Simulation summary

[DFT-r2SCAN] Mg3Pt5B (space group Pmc21): density = 13.28 g/cm³, energy above competing phases = 40 meV/atom, cohesive energy = 5.13 eV/atom, states at Fermi level = 0.20 per eV per atom
[r2SCAN+rVV10] tetragonal titanium nitride Ti16N17 (space group I4/m): density = 5.25 g/cm³, energy above competing phases = 8 meV/atom, cohesive energy = 6.84 eV/atom, states at Fermi level = 0.34 per eV per atom
[r2SCAN+rVV10] tetragonal rubidium barium bismuth oxide RbBa2BiO (space group P4/mmm): density = 6.05 g/cm³, cohesive energy = 3.79 eV/atom
[DFT (LDA)] orthorhombic nickel selenide NiSe (space group Cmcm): density = 7.45 g/cm³, energy above competing phases = 63 meV/atom, states at Fermi level = 0.49 per eV per atom [lab value: NiSe (phase not stated): density 7.2 g/cm³ (300 K)]
[r2SCAN+rVV10] monoclinic SiO2 (space group C2/m): density = 1.98 g/cm³, energy above competing phases = 47 meV/atom, cohesive energy = 6.51 eV/atom [lab value: SiO2 (hexagonal quartz-like): density 2.65 g/cm³; SiO2 (phase not stated): cohesive energy 445.8 kcal/mol (crystalline)]
[DFT-r2SCAN] V3Re2Os2Al (space group I4/mmm): density = 14.15 g/cm³, energy above competing phases = 42 meV/atom, cohesive energy = 6.58 eV/atom, states at Fermi level = 0.29 per eV per atom
[r2SCAN+rVV10] beta-GaLiO2: density = 4.25 g/cm³, cohesive energy = 4.84 eV/atom [lab value: density 4.187 g/cm³ (orthorhombic, point group mm2, single crystal)]
[DFT-r2SCAN] Mg2Ni3Pt (space group Cmcm): density = 8.37 g/cm³, energy above competing phases = 40 meV/atom, cohesive energy = 4.19 eV/atom, states at Fermi level = 0.84 per eV per atom
[DFT-r2SCAN] Zr10Ru3N6 (space group I4/mmm): density = 7.94 g/cm³, cohesive energy = 6.96 eV/atom, states at Fermi level = 0.343 per eV per atom
[DFT-PBEsol] Zr3PS4 (space group R-3m): density = 4.24 g/cm³, energy above competing phases = 68 meV/atom, states at Fermi level = 0.21 per eV per atom
[r2SCAN+rVV10] trigonal indium telluride InTe2 (space group P-3m1): density = 6.81 g/cm³, energy above competing phases = 118 meV/atom, cohesive energy = 2.79 eV/atom, states at Fermi level = 0.54 per eV per atom
[DFT-r2SCAN] monoclinic lithium mercury aluminum sulfide Li2HgAl2S5 (space group C2): density = 3.42 g/cm³, energy above competing phases = 32 meV/atom, cohesive energy = 3.75 eV/atom
[DFT-r2SCAN] tetragonal OsRh2Pt intermetallic (space group I4/mmm): density = 17.39 g/cm³, energy above competing phases = 57 meV/atom, cohesive energy = 6.13 eV/atom, states at Fermi level = 0.92 per eV per atom
[r2SCAN+rVV10] tetragonal magnesium molybdenum oxide MgMo2O6 (space group P4_2/mnm): density = 5.34 g/cm³, energy above competing phases = 51 meV/atom, cohesive energy = 5.79 eV/atom
[r2SCAN+rVV10] monoclinic CaSr2GeI2 (space group C2/m): density = 4.17 g/cm³, energy above competing phases = 28 meV/atom, cohesive energy = 3.51 eV/atom
[r2SCAN+rVV10] triclinic Al2InZnAsSe4 (space group P1): density = 4.65 g/cm³, energy above competing phases = 29 meV/atom, cohesive energy = 3.66 eV/atom